DFT results

formula	system	functional	remark	impurity segregation energy with respect to the substitutional position in bulk Al (negative = attractive) [eV]
Ga at the Al Σ3 (112)[1-10] symmetric tilt GB (fcc)	solute swapped for an Al atom 1.1 Å from the plane of the boundary, one per 0.78 nm² of boundary area	r2SCAN	this method missed its lab check	-0.07